{"formula": "monoclinic HfO2", "sg": "P21/c", "case": "C on O's site next to W on Hf's site, charge +1, spin 1/2, on the O site with 4 Hf at a mean 2.20 Å, about C1 symmetry, nucleus: Hf with 6 O at 2.02 to 2.29 Å and 1 C at 2.33 Å, 2.33 Å from the atom with the most spin", "xc": "DFT-HSE06", "remark": "this charge is never the stable one", "net unpaired spin inside the atomic Voronoi polyhedron [electrons]": 0.019, "integrated s spin density inside the atomic PAW sphere [electrons]": 0.001, "p-orbital spin population in the atom's PAW sphere [electrons]": 0.002, "d-orbital spin population in the atom's PAW sphere [electrons]": 0.010}
{"formula": "hexagonal La2O3", "case": "substitutional aluminum impurity at the lanthanum site complexed with a substitutional yttrium impurity at the lanthanum site, charge +1, spin 1/2, about C1 symmetry, nucleus: La with 7 O at 2.35 to 2.69 Å, 2.6 Å from the atom with the most spin", "xc": "DFT-HSE06", "remark": "a lower, rearranged state exists", "net unpaired spin inside the atomic Voronoi polyhedron [electrons]": -0.005, "p-orbital spin population in the atom's PAW sphere [electrons]": 0.001, "d-orbital spin population in the atom's PAW sphere [electrons]": -0.005}
{"formula": "4H-CSi", "case": "substitutional molybdenum impurity at the silicon site, 4H polytype, charge -1, spin 3/2, on the quasi-cubic site of Si, about Cs symmetry, nucleus: Si with 4 C at 1.85 to 1.91 Å, 3.16 Å from the atom with the most spin, mean of 2 alike", "xc": "r2SCAN on HSE06 geometries", "net unpaired spin inside the atomic Voronoi polyhedron [electrons]": 0.034}
{"formula": "theta-Al2O3", "case": "substitutional hafnium impurity at the aluminum site complexed with the hydrogen interstitial, charge -1, spin 1/2, on the Al site with 6 O at a mean 1.93 Å, about Cs symmetry, nucleus: Hf with 1 H at 1.96 Å and 6 O at 2.03 to 2.30 Å, part of the defect and with the most spin", "xc": "DFT-HSE06", "net unpaired spin inside the atomic Voronoi polyhedron [electrons]": 0.354, "integrated s spin density inside the atomic PAW sphere [electrons]": 0.005, "p-orbital spin population in the atom's PAW sphere [electrons]": 0.007, "d-orbital spin population in the atom's PAW sphere [electrons]": 0.318}
{"formula": "zircon-type HfO4Si", "case": "silicon-on-hafnium antisite defect complexed with a substitutional yttrium impurity at the hafnium site, charge 0, spin 1/2, about Cs symmetry, nucleus: Si with 4 O at 1.59 to 1.65 Å, 3.1 Å from the atom with the most spin", "xc": "r2SCAN on HSE06 geometries", "remark": "a lower, rearranged state exists", "net unpaired spin inside the atomic Voronoi polyhedron [electrons]": -0.002}
{"formula": "HfZrO4", "sg": "Pc", "case": "La on Hf's site next to W on Hf's site, polar orthorhombic phase, Hf and Zr in alternate (001) planes, charge -2, spin 3/2, about C1 symmetry, nucleus: Zr with 7 O at 2.05 to 2.31 Å, 3.46 Å from the atom with the most spin", "xc": "DD-PBE0 on HSE06 geometries", "net unpaired spin inside the atomic Voronoi polyhedron [electrons]": 0.014}
{"formula": "diamond cubic Si", "sg": "Fd-3m", "case": "vacancy of Si next to interstitial Li, charge +1, spin 1, about C3v symmetry, nucleus: Si with 4 Si at 2.35 to 2.36 Å, 3.69 Å from the atom with the most spin, mean of 6 alike", "xc": "r2SCAN on HSE06 geometries", "net unpaired spin inside the atomic Voronoi polyhedron [electrons]": 0.032}
{"formula": "AlN", "case": "substitutional magnesium impurity at the aluminum site complexed with a nitrogen vacancy, charge -1, spin 1/2, about Cs symmetry, nucleus: Al with 3 N at 1.90 Å, with the most spin", "xc": "DFT-HSE06", "net unpaired spin inside the atomic Voronoi polyhedron [electrons]": 0.276, "integrated s spin density inside the atomic PAW sphere [electrons]": 0.045, "p-orbital spin population in the atom's PAW sphere [electrons]": 0.066, "d-orbital spin population in the atom's PAW sphere [electrons]": 0.005}
{"formula": "monoclinic O2Zr", "case": "substitutional silicon impurity at the zirconium site complexed with a substitutional titanium impurity at the zirconium site, charge -1, spin 1/2, about C1 symmetry, nucleus: Si with 4 O at 1.64 to 1.71 Å and 1 Ti at 2.84 Å, part of the defect, 2.84 Å from the atom with the most spin", "xc": "PBEsol on HSE06 geometries", "net unpaired spin inside the atomic Voronoi polyhedron [electrons]": 0.002}
{"formula": "alpha-quartz O2Si", "sg": "P3221", "case": "substitutional aluminum impurity at the silicon site complexed with a substitutional hafnium impurity at the silicon site, charge 0, spin 1/2, about C1 symmetry, nucleus: Si with 4 O at 1.60 to 1.62 Å, 4.75 Å from the atom with the most spin", "xc": "r2SCAN on HSE06 geometries", "remark": "HSE06, which gave the structure, may spread the hole too far", "net unpaired spin inside the atomic Voronoi polyhedron [electrons]": 0.000}
{"formula": "N2OSi2", "sg": "Cmc21", "case": "substitutional nickel impurity at the silicon site, charge +1, spin 5/2, about C1 symmetry, nucleus: Ni with 1 O at 1.75 Å and 3 N at 1.85 to 1.89 Å, part of the defect and with the most spin", "xc": "r2SCAN on HSE06 geometries", "net unpaired spin inside the atomic Voronoi polyhedron [electrons]": 1.947}
{"formula": "cubic diamond (C)", "case": "substitutional yttrium impurity, charge +2, spin 3/2, about C3v symmetry, nucleus: C with 3 C at 1.50 Å and 1 Y at 2.05 Å, 3.13 Å from the atom with the most spin", "xc": "r2SCAN on HSE06 geometries", "remark": "the ground state is unsure", "net unpaired spin inside the atomic Voronoi polyhedron [electrons]": 0.102}
{"formula": "GaP", "case": "substitutional copper impurity at the gallium site, charge 0, spin 1, about C3v symmetry, nucleus: Ga with 4 P at 2.34 to 2.37 Å, 3.8 Å from the atom with the most spin, mean of 3 alike", "xc": "DD-PBE0 on HSE06 geometries", "remark": "sensitive to the k-mesh", "net unpaired spin inside the atomic Voronoi polyhedron [electrons]": 0.011}
{"formula": "beta-N4Si3", "sg": "P63/m", "case": "silicon-on-nitrogen antisite defect complexed with a substitutional titanium impurity at the silicon site, charge 0, spin 1/2, on the N site with 3 Si at a mean 1.73 Å, about Cs symmetry, nucleus: Si with 4 N at 1.71 to 1.75 Å, 3.48 Å from the atom with the most spin, mean of 2 alike", "xc": "r2SCAN on HSE06 geometries", "net unpaired spin inside the atomic Voronoi polyhedron [electrons]": 0.003}
{"formula": "zinc blende Si0.5Ge0.5", "case": "substitutional iron impurity at the silicon site, an ordered alloy, charge 0, spin 2, about C3v symmetry, nucleus: Ge with 3 Si at 2.39 to 2.40 Å and 1 Fe at 2.47 Å, 2.47 Å from the atom with the most spin", "xc": "r2SCAN on HSE06 geometries", "remark": "a mean over unlike nuclei or directions", "net unpaired spin inside the atomic Voronoi polyhedron [electrons]": -0.034}
{"formula": "cassiterite (O2Sn)", "case": "substitutional gallium impurity at the tin site complexed with a substitutional indium impurity at the tin site, charge -1, spin 1/2, about Cs symmetry, nucleus: Sn with 6 O at 2.06 to 2.08 Å, 4.79 Å from the atom with the most spin, mean of 2 alike", "xc": "PBEsol on HSE06 geometries", "net unpaired spin inside the atomic Voronoi polyhedron [electrons]": 0.000}